HfTa2W8 in C2/m, No. 12 was studied in PBEsol, where its density of states within about 0.4 eV of the Fermi level equals 0.511 states/eV per atom, its shear modulus (Hill average) equals 111.6 GPa, its Young's modulus (Hill average) equals 294.6 GPa, its Poisson's ratio (Hill average) equals 0.320, its longitudinal speed of sound in a polycrystal equals 4.757 km/s and its transverse speed of sound in a polycrystal equals 2.449 km/s. Within r2SCAN, R-phase NiTi in P-3, No. 147 (+0.5% uniaxial strain along [0001]) is found to have a density of states within about 0.4 eV of the Fermi level of 1.073 states/eV per atom, an energy relative to the unstrained cell of 0.076 meV/atom and a uniaxial stress, positive in tension of 0.419 GPa. TiV2SnS8 in P2/m, No. 10 was studied in rVV10+SOC, where its density of states within about 0.4 eV of the Fermi level equals 0.541 states/eV per atom, its largest spin moment on one atom equals 1.080 μB and its largest orbital moment on one atom, in size equals 0.027 μB. IrCu15 in P-6m2 was studied in HSE06, where its density of states within about 0.4 eV of the Fermi level equals 0.301 states/eV per atom. Within HSE06, SrMnNiGe2 in C2 is found to have a density of states within about 0.4 eV of the Fermi level of 0.364 states/eV per atom, a spin polarisation near the Fermi level of 10.26 % and a largest spin moment on one atom of 3.846 μB. Within r2SCAN, Ni9AuSi2 in P4/mmm, No. 123 is found to have a density of states within about 0.4 eV of the Fermi level of 0.861 states/eV per atom, a spin polarisation near the Fermi level of -40.10 % and a largest spin moment on one atom of 0.416 μB. Pt5SSe8Te in P3m1 (+1.5% biaxial strain in the (0001) plane) was studied in r2SCAN+D3(BJ), where its density of states within about 0.4 eV of the Fermi level equals 0.257 states/eV per atom, its energy relative to the unstrained cell equals 5.016 meV/atom and its mean in-plane stress, positive in tension equals 2.354 GPa. BaIn2 in Imma, No. 74 was studied in HSE06, where its density of states within about 0.4 eV of the Fermi level equals 0.218 states/eV per atom, its shear modulus (Hill average) equals 26.03 GPa, its Young's modulus (Hill average) equals 62.13 GPa, its Poisson's ratio (Hill average) equals 0.193, its longitudinal speed of sound in a polycrystal equals 3.314 km/s and its transverse speed of sound in a polycrystal equals 2.043 km/s. Within PBEsol, FeRu4CoAl6 in Amm2, No. 38 (remark: not the ground state) is found to have a density of states within about 0.4 eV of the Fermi level of 0.711 states/eV per atom, a spin polarisation near the Fermi level of -33.86 % and a largest spin moment on one atom of 1.718 μB. Mo3VTe8 in Pmm2 was studied in vdW-DF2, where its density of states within about 0.4 eV of the Fermi level equals 0.449 states/eV per atom, its spin polarisation near the Fermi level equals -9.12 % and its largest spin moment on one atom equals 0.931 μB. Co4Pd5PtNi2 in P1, No. 1 (P1 order with 25% unlike pairs) was studied in r2SCAN+rVV10, where its density of states within about 0.4 eV of the Fermi level equals 0.844 states/eV per atom, its spin polarisation near the Fermi level equals -64.78 % and its largest spin moment on one atom equals 2.181 μB. C3H6N10Te3 in P1, No. 1 (at 2 GPa) was studied in HSE06+D3(BJ), where its density of states within about 0.4 eV of the Fermi level equals 0.086 states/eV per atom. Within PBEsol+D3(BJ), Al2PAs in P-3m1, No. 164 is found to have a density of states within about 0.4 eV of the Fermi level of 0.195 states/eV per atom. Nb11Ru in Immm (+3% uniaxial strain along [010]) was studied in BEEF-vdW, where its density of states within about 0.4 eV of the Fermi level equals 1.147 states/eV per atom. Within HSE06, SrCoIn in Pnma, No. 62 is found to have a density of states within about 0.4 eV of the Fermi level of 0.641 states/eV per atom, a shear modulus (Hill average) of 22.23 GPa, a Young's modulus (Hill average) of 57.88 GPa, a Poisson's ratio (Hill average) of 0.302, a longitudinal speed of sound in a polycrystal of 3.512 km/s and a transverse speed of sound in a polycrystal of 1.872 km/s. Within PBEsol, Co3Pt4Cu5 in P3m1, No. 156 (+1.5% uniaxial strain along [11-20], other dimensions held) is found to have a density of states within about 0.4 eV of the Fermi level of 0.766 states/eV per atom, a spin polarisation near the Fermi level of -33.50 %, a largest spin moment on one atom of 1.848 μB, an energy relative to the unstrained cell of 3.235 meV/atom and a uniaxial stress, positive in tension of 5.244 GPa. Within BEEF-vdW, Ni4PdAgIn6 in P2/m is found to have a density of states within about 0.4 eV of the Fermi level of 0.522 states/eV per atom. Within LDA, GaYB6N8 in Pmm2, No. 25 (at 1 GPa) is found to have a density of states within about 0.4 eV of the Fermi level of 0.113 states/eV per atom. Within LDA, CaCu2O3 in Pmmn (+1.5% uniaxial strain along [100]) is found to have a density of states within about 0.4 eV of the Fermi level of 0.289 states/eV per atom. Within r2SCAN, Pd3InSn2 in P63/mmc, No. 194 is found to have a density of states within about 0.4 eV of the Fermi level of 0.488 states/eV per atom. Within PBEsol, LiMnIrO6 in P312, No. 149 (remark: doubtful) is found to have a density of states within about 0.4 eV of the Fermi level of 0.537 states/eV per atom, a spin polarisation near the Fermi level of -3.17 % and a largest spin moment on one atom of 2.113 μB. Within SCAN, Pb4Si3 in R3m is found to have a density of states within about 0.4 eV of the Fermi level of 0.287 states/eV per atom. Within r2SCAN+rVV10, BaFeCoP2 in C2, No. 5 is found to have a density of states within about 0.4 eV of the Fermi level of 0.497 states/eV per atom. Within WC, Fe2Co7Pt3 in Cm, No. 8 is found to have a density of states within about 0.4 eV of the Fermi level of 1.012 states/eV per atom, a spin polarisation near the Fermi level of -51.36 % and a largest spin moment on one atom of 2.745 μB. V2Sn2S5Se3 in Pm, No. 6 was studied in LDA, where its density of states within about 0.4 eV of the Fermi level equals 0.563 states/eV per atom, its spin polarisation near the Fermi level equals 32.81 % and its largest spin moment on one atom equals 0.788 μB. Within PBEsol+D3, C20H20AsF6O4S12 in P-1, No. 2 (at 2 GPa) is found to have a density of states within about 0.4 eV of the Fermi level of 0.069 states/eV per atom. Within r2SCAN, HfTiRh6In4 in Amm2, No. 38 (-2% biaxial strain in the (001) plane) is found to have a density of states within about 0.4 eV of the Fermi level of 0.488 states/eV per atom, an energy relative to the unstrained cell of 11.01 meV/atom and a mean in-plane stress, positive in tension of -5.429 GPa. Al3B4N4P3 in R3m was studied in MS-B86bl, where its density of states within about 0.4 eV of the Fermi level equals 0.086 states/eV per atom. Bi4S3 in R-3m, No. 166 was studied in LDA, where its density of states within about 0.4 eV of the Fermi level equals 0.157 states/eV per atom. Within r2SCAN+D3(BJ), VSn2Pt2Se10 in P-3m1, No. 164 is found to have a density of states within about 0.4 eV of the Fermi level of 0.273 states/eV per atom, a spin polarisation near the Fermi level of 58.29 % and a largest spin moment on one atom of 1.712 μB. Within rev-vdW-DF2, Ba5Ga6 in P-6m2, No. 187 is found to have a density of states within about 0.4 eV of the Fermi level of 0.602 states/eV per atom. Within rev-vdW-DF2, ZrTiMo2S8 in P-6m2, No. 187 is found to have a density of states within about 0.4 eV of the Fermi level of 0.293 states/eV per atom.